Computed values

Crystal & Space group & Case & Method & Remark & Result \\
\hline
H2O adsorbate on β-phase Si3N4(0001) with 6.0 Cl and 6.0 NH per nm² & - & coverage 0.67 per nm², reacted: split into OH (on Si) and HCl (with Cl from the surface, unbound), 1 O-H bond opened & HSE06-D3//r2SCAN+rVV10 & not checked against measurements; other products may be lower & reactive adsorption energy relative to the gas-phase molecule (negative = exothermic) -0.44 eV \\
gaseous BCl(NH2) & - & name: amidochloroboron & ωB97M-V//ωB97X-D3(BJ) & - & contribution of boron 2p atomic orbitals to the molecular orbital that loses an electron on vertical ionization 39 %; contribution of boron 2s atomic orbitals to the molecular orbital that loses an electron on vertical ionization 28 %; contribution of chlorine 3p atomic orbitals to the molecular orbital that loses an electron on vertical ionization 16 %; contribution of hydrogen 1s atomic orbitals to the molecular orbital that loses an electron on vertical ionization 6 %; hole-orbital weight outside the occupied free-atom shells (vertical ionization) 9 %; root-mean-square radius of the orbital emptied on vertical ionisation 1.5 angstrom \\
gaseous Ti(OtBu)3 & - & name: tris(tert-butoxo)titanium & binary-encounter-Bethe (BEB) theory on Hartree-Fock orbitals with an ωB97M-V threshold & not checked against measurements; Hartree-Fock's electronic state may differ from DFT's & total electron ionization cross section at 50 eV 35.3 Å²; total electron ionization cross section at 70 eV 38.3 Å²; total electron ionization cross section at 100 eV 38.0 Å²; total electron ionization cross section at 200 eV 30.9 Å²; total electron ionization cross section at 500 eV 18.5 Å²; total electron ionization cross section at 1000 eV 11.3 Å² \\
the reaction cyclo[C(CH2CH3)CH2CH2CH2CH2CH]* → cyclo[C(CH2CH3)CH2CH2CH2CHCH]* + H* on Mo(110) & - & - & rev-vdW-DF2 & - & dTS(C-H), breaking bond 1.52 angstrom; imaginary frequency of the transition state (magnitude, rigid slab) 886 cm-1; net charge on the adsorbate at the saddle point (Bader partitioning) -0.85 e; ΔE_ZPE‡ for the forward reaction -0.14 eV \\
atomic Cl adsorbed on fluorinated bixbyite Y2O3(111), with 9.3 F per nm² & - & surface coverage 0.52 /nm² & HSE06-D3//r2SCAN+rVV10 & not checked against measurements; the program warned about an electronic state; a self-trapped state could be lower; the gap nearly closes, so it's sensitive to the cell and method; one of several forms of this termination & adsorption energy (negative if bound) -0.60 eV; adsorption energy referenced to half a gas-phase Cl2 molecule 0.72 eV \\
amorphous SiO2 surface bearing 4.1 OH groups per nm² & - & reaction O-[C2H6ClSi]* + Ru(EtCp)2 → O-Ru(EtCp)* + [C2H6ClSi]EtCp (Ru(EtCp)2 = bis(ethylcyclopentadienyl)ruthenium) at a full inhibitor layer of dichlorodimethylsilane (bound by SiMe2Cl2 + H* → SiC2H6Cl* + HCl; 2.8 per nm²), less one molecule per cell,, A = 1.45 nm² per cell & optB88-vdW//r2SCAN+rVV10 & not checked against measurements; one patch of a glass that a learned potential made; the slab has a lower form & reaction energy from the separated reactants to the separated products 2.98 eV \\
elementary step WCl6* + B* → WCl5* + BCl* on W(110) & - & - & r2SCAN+rVV10//rev-vdW-DF2 & the same calculation in rev-vdW-DF2 missed its lab check; only an estimate, as no saddle converged; further bonds break past the saddle & transition-state energy relative to the separately adsorbed reactants 0.71 eV \\
Lu-doped tetragonal (P42/nmc) Hf0.5Zr0.5O2 with Lu on 6.25% of cation sites and compensating vacancies on 1.56% of O sites & - & σ = 0, single SQS configuration, Hf15Zr15Lu2O63 & DFT (r2SCAN) & not checked against measurements & mean electronic dielectric constant 4.86 \\
Ta2N & P-31m, #162 & vacancy-mediated migration of copper, on the Ta sublattice, in a pair with one Ta vacancy & optB86b-vdW on r2SCAN geometries & not checked against measurements; activation energies built on it missed their lab check & Em in the (001) plane 3.21 eV; upper bound on the migration barrier for three-dimensional diffusion 3.33 eV; energy of the highest solute–vacancy exchange transition state above the lowest-energy solute–vacancy pair 3.10 eV \\
the gas-phase dissociation CoMe(CO)2⁻ → CoMe(CO)⁻ + CO & - & - & ωB97M-V//ωB97X-D3(BJ) & not checked against measurements; unsure, as CCSD(T) disagrees; spin-contaminated & E_diss at 0 K 0.80 eV \\
the reaction AlFI3* → AlI3* + F* on Al-terminated Al3Ti(110) & - & - & RPBE//rev-vdW-DF2 & the path may rise further; only an estimate, as no saddle converged; further bonds break past the saddle & activation energy (Ea) relative to the adsorbed reactant state 1.03 eV \\
CoSi & P2_13, #198 & off-center Cl on the Co site & r2SCAN + defect scattering theory & not checked against measurements; only the initial slope, as a whole at.% may add far less; may not be converged with the cell's size & dρ_0/dc (c → 0) 2450 μΩ cm per at.% \\
Si(100)-p(2×2) (clean, buckled dimers) & - & Cl atom (in Cl2MoO; bonded to Mo; Cl-Mo 2.23 Å) of reacted MoOCl4 (split into Cl2MoO (on Si) and 2 × Cl (on Si)), at a coverage of 0.85/nm² & r2SCAN ΔSCF on r2SCAN+rVV10 geometries & its lab check passed, but had no case like this; other products may be lower; less sure, as electrons probably drifted into a level that the hole pulls down & Cl 2p3/2 binding energy (referenced to the vacuum level of the adsorbate-free surface, calibrated to one measured line) 203.98 eV \\
Cl_i defect in amorphous In-Ga-Zn oxide, cation ratio In:Ga:Zn = 3:2:1 & - & charge -1, as a chloride ion, with Cl bonded to In at 2.47 Å, In at 2.57 Å, In at 2.82 Å & DFT (r2SCAN) & a learned potential made the glass & harmonic frequency of the defect's highest localized mode with the host clamped 343 cm-1; Bader effective charge of that Cl -0.69 e \\
the gas-phase dissociative electron attachment e⁻ + Nb(NtBu)F2 → Nb(NtBu)F⁻ + F & - & - & PBE0-D3(BJ)//ωB97X-D3(BJ) & not checked against measurements; a ground state's spin is unsure & reaction threshold energy from thermochemistry at 0 K 5.06 eV \\
Si-rich a-SiN:H with 13 at.% H (Si52N56H16 model) & - & reaction Si-N + H2 → Si-H + H-N of one molecule with one Si-N bond, for one 1.85 Å Si–N bond chosen for its low-energy transition state, attacked Si coordinated by 4 N, leaving N by 3 Si, Si–N–Si angles 110° and 131° to that bond & transition-state theory on r2SCAN+rVV10 & not checked against measurements; the glass is a bond-switching model; may be several orders of magnitude too high; no tunnelling or back reaction & log10 of the rate constant in s⁻¹ from the pre-reaction complex at 25 °C -11.8; log10 of the reaction rate per bond in s⁻¹ at 25 °C, in equilibrium with the gas at 1 bar -14.8 \\
the gas-phase dissociative electron attachment e⁻ + SnHF2 → SnHF⁻ + F & - & - & CCSD(T)//ωB97X-D3(BJ) & not checked against measurements & reaction threshold energy from thermochemistry at 0 K 2.34 eV \\
an isolated pair of neutral Fe and Cu atoms & - & lowest electronic state found, relative to the separate atoms & scalar-relativistic ωB97M-V & not checked against measurements & interatomic potential energy U(r) at r = 1.2 Å 30.42 eV; interatomic potential energy U(r) at r = 1.3 Å 19.36 eV; interatomic potential energy U(r) at r = 1.4 Å 11.95 eV; interatomic potential energy U(r) at r = 1.5 Å 7.305 eV; interatomic potential energy U(r) at r = 1.6 Å 4.316 eV; interatomic potential energy U(r) at r = 1.8 Å 0.923 eV \\
gaseous TaCl4(NH2)⁺ & - & doublet, cation of: amidotetrachlorotantalum & ωB97X-D3(BJ) & - & Hirshfeld charge q(Ta) 0.69 e; q_Hirshfeld per Cl atom 0.00 e; stockholder (Hirshfeld) charge on the amido ligand 0.30 e; Ta Hirshfeld spin population 0.01; minimum Hirshfeld spin population on any Cl atom 0.01; highest Hirshfeld spin population among the chlorine atoms 0.07 \\
ZrO2:Ge (Pca2₁, Ge on 6.25% of cation sites) & - & epitaxially strained to the (001) plane of the polar phase at +3% biaxial strain, in its own lowest-energy orientation, single Zr30Ge2O64 SQS & DFT (LDA) & not checked against measurements & smallest pseudocubic lattice constant 4.900 angstrom; pseudocubic lattice parameter bpc, with apc ≤ bpc ≤ cpc 5.148 angstrom; length of the longest pseudocubic cell edge 5.385 angstrom \\
monoclinic ZrO2 & - & N_O center, three-coordinate oxygen site, defect charge -1 & hybrid DFT (HSE06) & - & on-site force constant of N along the softest direction 4.9 eV/Å²; on-site IFC of N (intermediate axis) 18.2 eV/Å²; largest eigenvalue of the on-site force-constant matrix of N 33.4 eV/Å² \\
4H-SiC & - & V_Si–V_C, at the h site of Si and the k site of C, spin moment 1 μB in charge state +1 and 2 μB in charge state 0 & DFT (r2SCAN) & the spin is unsure; may be a broken-symmetry spin state; this method missed its lab check & (0/1+) CTL above the VBM 0.63 eV; (0/1+) CTL below the CBM 1.98 eV \\
amorphous form of InGaZnO4 & - & O atom (neighbours Zn at 2.04 Å (which has 4 O), In at 2.08 Å (5 O), Zn at 2.09 Å (4 O), In at 2.11 Å (5 O); 2.75 Å from the defect) at an O vacancy (charge 0; the missing O was bonded to 2 In and 1 Zn; nearest metals Zn at 1.7 Å, In at 1.8 Å, In at 2.2 Å, Zn at 2.7 Å and Zn at 3.1 Å) & LAK with a full core hole on r2SCAN geometries & such values missed their lab check; a learned potential made the glass & O K-edge XANES onset shift (same atom, with defect minus without) -0.54 eV; shift of the intensity-weighted mean energy of the O K-edge absorption vs. the same atom with the defect absent -0.02 eV \\
a shorted capacitor of tetragonal (P4mm) PbTiO3 (001) between SrO-ended SrRuO3(001) electrodes & - & 17 cation planes thick, ending in TiO2, cubic perovskite SrRuO3 strained to fit the film, abrupt single-domain model & r2SCAN+rVV10 & not checked against measurements; carriers spilled into the film in r2SCAN+rVV10, so barriers and fields reflect a pinned band edge, not the interface & normalized out-of-plane polarization P/P_bulk in the middle of the film 50 % \\
WSi2 & I4/mmm, #139 & C atoms dispersed at random in the lattice interstices, mean over directions with stationary atoms, 12.2 defects for every 100 sites of the host lattice & r2SCAN + Kubo-Greenwood on PBEsol geometries & not checked against measurements; the true value may be far higher, owing to localization; the host has few or slow carriers, so it may be off severalfold; the interstitials may not be on their most stable site; another site could change it twofold or more; a cell changed shape, which a film might not allow & residual electrical resistivity 448 μΩ-cm; residual electrical resistivity normalized by defect concentration 37 μΩ cm per % of sites \\
gas-phase reaction Ti(NEtMe)4 + H2O → Ti(NEtMe)3(OH) + HNEtMe & - & - & transition-state theory on PBE0-D3(BJ) & not checked against measurements; the barrier from the reactants' complex may be much higher & log10 of the pseudo-first-order rate constant in s⁻¹ at 100 Pa of co-reactant and 200 °C 0.1; log10 of the pseudo-first-order rate constant in s⁻¹ at 100 Pa of co-reactant and 300 °C 0.3; log10 of the pseudo-first-order rate constant in s⁻¹ at 100 Pa of co-reactant and 400 °C 0.5 \\
amorphous CaMgSi2O6 with one added Al atom & - & charge state q = +3, electron chemical potential at midgap, average over the cells' most stable sites & DD-PBE0 on r2SCAN geometries & not checked against measurements; a learned potential made the glass & solution energy referenced to the isolated Al atom -7.22 eV \\
hydroxyl-covered (0001) face of alpha-Al2O3 bearing 15.3 bridged OH groups per square nanometre & - & Br atom (no bond to the surface; accepting 3 H bonds from O) of reacted HBr (split into Br (with no bond to the surface) and H (on O)), at a coverage of 0.73/nm² & PBEsol ΔSCF on r2SCAN+rVV10 geometries & its lab check passed, but had no case like this; other products may be lower & Br 3d5/2 binding energy (referenced to the vacuum level of the adsorbate-free surface, calibrated to one measured line) 72.23 eV \\
first transition state in the aqueous oxidation of the Ge-H bond of GeH(SiH3)F-H (a cluster model of SiGe) by H2O2 & - & 3 further explicit waters, etchant at 1 mol/L, multistep oxidation; at this point: Ge-O forms and 2 H transfers & B3LYP-D4/C-PCM & - & Ge–H(leaving group) distance 1.538 angstrom; magnitude of the unstable-mode frequency 519 cm-1; Ge···O distance for the bond being formed 2.048 angstrom; attack angle relative to the bond to the leaving group 89 ° \\
Ba-doped tetragonal (P42/nmc) Hf0.5Zr0.5O2 with Ba on 6.25% of cation sites and compensating vacancies on 3.12% of O sites & - & epitaxially strained to the (111) plane of the polar phase at +2% biaxial strain, in its own lowest-energy orientation, single Hf15Zr15Ba2O62 SQS & r2SCAN+rVV10 & the tetragonal cell is distorted, and is tetragonal only on average & average AIM (Bader) charge of Ba 1.55 e; average AIM (Bader) charge of Hf 2.72 e; average AIM (Bader) charge of Zr 2.69 e; average AIM (Bader) charge of O -1.36 e \\
adsorbate-free Al(110) & - & recoil ejection of Al from the surface, 4.102 eV of kinetic energy imparted along the outward normal to the outermost Al, bound to the surface by 7 Al–Al bonds, 0.90 nm² supercell at 0 K, one MD run & r2SCAN molecular dynamics & - & kinetic energy of Al along the surface normal at t = 92.94 fs 0.73 eV; kinetic energy of Al along the surface normal at t = 116.28 fs 0.52 eV \\
the transition state of the gas-phase ligand exchange Nb(CH3)3Cl2 + Si2H6 → NbH(CH3)2Cl2 + CH3SiH2SiH3 & - & singlet path & ωB97X-D3(BJ) & - & d(Nb–C) of the breaking bond 2.32 angstrom; MBO of the breaking Nb–C bond 0.68; d(Si–H) of the breaking bond 1.61 angstrom; MBO of the breaking Si–H bond 0.43; incipient Nb–H bond distance 1.84 angstrom; Mayer bond order (MBO) of the Nb–H bond being formed 0.43 \\